Simulation summary

r2SCAN with a full core hole gives an O atom (neighbours Ga at 1.87 Å (which has 4 O), Zn at 2.06 Å (4 O), Ga at 2.18 Å (5 O), In at 2.23 Å (5 O)) in InGaZnO₄ (amorphous, quench rate = 270 K/ps) (defect-free, quenched sample 5, 1 eV broadening, energy scale calibrated to ZnO's measured peak) (remark: such values missed their lab check; a learned potential made the glass) a leading-edge position of the O K-edge XAS at σ_abs = 0.25 Mb of 532.31 eV, a center of mass of the O K-edge XAS spectrum between 528 and 548 eV of 538.29 eV, a position of the 1st of 2 absorption peaks at the O K edge of 534.3 eV and a position of the 2nd of 2 oxygen K-edge absorption peaks of 539.4 eV.